Calculated properties

CuZnP₂O₇ in P1̄
functional: DFT (r2SCAN)
net moment: 0.00 μB per atom

RbKPaO₄ in I4mm
functional: DFT (r2SCAN)
net moment: 0.14 μB per atom

LiAc₂RhO₆ in C2/m
functional: DFT (r2SCAN)
net moment: 0.20 μB per atom

Sr2UZrO6 in P21/c
functional: r2SCAN+U
net moment: 0.00 μB per atom